With r2SCAN+rVV10 + harmonic transition-state theory on rescaled r2SCAN geometries and vibrations, we obtain for interstitial O (Oᵢ) diffusion in Mo (Im3̄m, #229) (remark: the same calculation in r2SCAN missed its lab check on diffusivities; in at least one functional the barrier is too small to resolve; rough, as the barrier is comparable to kT) a log10 of the diffusivity in m²/s (100 °C) of -8.7, a log10 of the diffusivity in m²/s (400 °C) of -8.4, a log10 of the diffusivity in m²/s (800 °C) of -8.3, an activation energy of diffusion (Arrhenius slope at 400 °C) of 0.05 eV and a log10 of the diffusion prefactor D0 in m²/s (400 °C) of -8.1. With HSE06//r2SCAN+rVV10, we obtain for initially bare bixbyite In2O3(111), after replacing 10.1 O per nm² by 2 F each (1.78 nm² cell) (remark: a rebuilt layer, which a real surface needn't reach) a shift of the vacuum level from the unmodified surface (against the potential deep in the slab) of 1.41 eV. With DFT-HSE06, we obtain for fluorine substituting for oxygen in amorphous InGaZnO₄ with a low density of 4.75 g/cm³ (O site with Zn–O = 2.06 Å and In–O = 2.07, 2.09 Å before defect formation) (remark: a learned potential made the glass; not checked against measurements; one site in one model) a reaction energy of filling the O vacancy (negative if favourable) (from ½F2, charge 0 when empty and +1 when filled, Fermi level at the conduction band minimum) of -3.19 eV and a reaction energy of filling the O vacancy (negative if favourable) (from ½F2, charge +2 when empty and +1 when filled, Fermi level at the conduction band minimum) of -4.44 eV. With RPBE//rev-vdW-DF2, we obtain for the (011) surface of HfSi (Pnma, #62) (outer planes as cut: Hf2/Hf2/Si2/Si2 at depths of 0.0/0.8/1.6/2.2 Å, axes: 6.9 × 3.8 × 5.2 Å) (remark: not checked against measurements) a surface energy (at mid-range chemical potentials) of 2.58 J/m2. With HSE06//r2SCAN+rVV10, we obtain for the hydroxylated bixbyite Y₂O₃(111) surface bearing 3.1 bridging OH/nm², after 0.5 OH/nm² were substituted by Cl (1.94 nm² supercell) a highest occupied level of the slab's upper half (relative to vacuum) of -6.13 eV and a lowest unoccupied level of the slab's upper half (relative to vacuum) of -1.22 eV. Calculations on the gas-phase dissociative ionization e⁻ + ZnMe2(OMe2) → ZnMe2 + Me2O⁺ + 2 e⁻ with r2SCAN-D4//ωB97X-D3(BJ) (remark: not checked against measurements) yield a thermochemical threshold energy at 0 K of 9.72 eV. Calculations on N on O's site in amorphous Ga2O3 (at an O site originally bonded to Ga at 1.79 Å, Ga at 1.86 Å, Ga at 1.98 Å) with HSE06 (relaxed in HSE06) (remark: a learned potential made the glass; not checked against measurements, and a related check on crystals missed; one site in one model) yield an effective correlation energy U of 0.91 eV. With transition-state theory on r2SCAN+rVV10, we obtain for the reaction [C4H7O]* + RuCp2 → C5H5* + [C4H7O]Ru(C5H5)* (RuCp2 = bis(cyclopentadienyl)ruthenium) at a full inhibitor layer of butanal (bound by butanal → C4H7O* + ½ H2; 5.6 per nm²) on clean TiN(100) (1.78 nm² slab cell, gas phase at 10 Pa) (remark: not checked against measurements; from a constrained structure, not a true saddle; with estimated vibrations) a log10 of the prefactor of the reaction from the adsorbed state in s⁻¹ (250 °C) of 12.8 and a log10 of the rate constant of the reaction from the adsorbed state in s⁻¹ (250 °C) of -42.0. With DFT-PBEsol, we obtain for the Si vacancy on Si-terminated fluorite CoSi2(311) (ideal cut, lowest-energy termination) (remark: the same calculation in r2SCAN missed its lab check on pure metals' adatoms; a lower path may exist; this ideal face wouldn't be stable in equilibrium) a migration barrier (across [0-11]) of 1.23 eV and an activation energy of diffusion, formation plus migration (across [0-11], stoichiometric crystal at 300 °C) of 1.73 eV. With r2SCAN+rVV10, we obtain for the reaction H2Se(g) → SeH* + H* (dissociative adsorption) at the two atoms of one dimer (bare Si and bare Si) on clean Si(001)-2x1 (2.36 nm² supercell) (remark: not checked against measurements) a reaction energy (from the separated reactants to the product) of -2.76 eV. With DFT-PBEsol, we obtain for an isolated surface vacancy on fcc-Cu(100) (unreconstructed surface) (remark: the same calculation in r2SCAN missed its lab check on pure metals' adatoms) a migration barrier of 0.51 eV and an activation energy of diffusion, formation plus migration of 1.14 eV. With r2SCAN+rVV10, we obtain for a C atom (bonded to O and 2 C) of intact adsorbed hexafluoroacetylacetone (enol) on HfO₂ (amorphous, 6.7 surface OH per nm²) (0.84 nm⁻² coverage) (remark: one small patch, and a learned potential made the glass; at best metastable, as a reacted form is lower; a bond of the surface opens) a bond length C-O of 1.31 Å, a shortest bond length C-C of 1.34 Å, a longest bond length C-C of 1.51 Å and a height above the adsorbate-free surface's top heavy atom of -0.2 Å. Calculations on the reaction GeH3* → GeH2* + H* (decomposition of an adsorbed fragment; the group's H moves to a surface Si atom that is three or more bonds from its site, and its Ge atom bonds to a surface Ge atom that is two bonds from its site) at the two atoms of one dimer (Si-GeH3 and Si-H) on otherwise clean Si(001)-2×1 with one Ge atom occupying the closest equivalent top site that is not bonded to the site (2.36 nm² supercell) with transition-state theory on r2SCAN+rVV10 (remark: this method missed its lab check on barriers; a bare dimer is flat rather than buckled in some state; a lower path may exist; a spin crossing wasn't calculated; a structure isn't fully relaxed) yield a log10 of the rate constant of crossing the barrier in s⁻¹ (400 °C) of 8.3, a log10 of the rate constant of crossing the barrier in s⁻¹ (600 °C) of 9.3, a log10 of the rate constant of crossing the barrier in s⁻¹ (800 °C) of 9.9 and a log10 of the rate constant of crossing the barrier in s⁻¹ (1000 °C) of 10.4. With HSE06 + Boltzmann transport with a constant mean free path, we obtain for SnPd₂Li (Fm3̄m, #225) (r2SCAN-optimized geometry) (remark: the same calculation in r2SCAN missed its lab check; the lattice has imaginary phonons at 295 K in one or more functionals) an ordinary weak-field Hall coefficient at 295 K (negative if electron-like) of 0.061 ×10⁻¹⁰ m³/C. With PBE0-D3(BJ)/SMD//B3LYP-D4, we obtain for the aqueous cleavage of the Ge-H bond of GeH(GeH3)2-H (a cluster model of germanium) by two HF (3 further explicit waters, etchant at 1 mol/L, its parts already together, direct path with no adduct) (remark: this method missed its lab check; the change with temperature is unreliable; ωB97M-V's barriers for Ge and SiGe are far above those from measured etch rates) a log10 of the Eyring rate per bond in s⁻¹ (80 °C, 1 mol/L of preassociated etchant) of -9.0. With rev-vdW-DF2, we obtain for the C₆H₆ adlayer on the Si-terminated C49-TiSi₂(021) surface (a < c < b) (supercell area of 1.9 nm²) (remark: not checked against measurements) a mean adsorption energy per adsorbate (negative if bound) (0.5 per nm²) of -0.49 eV, a mean adsorption energy per adsorbate (negative if bound) (1.1 per nm²) of -0.49 eV, a mean adsorption energy per adsorbate (negative if bound) (1.6 per nm²) of -0.50 eV and a mean adsorption energy per adsorbate (negative if bound) (2.1 per nm²) of -0.49 eV.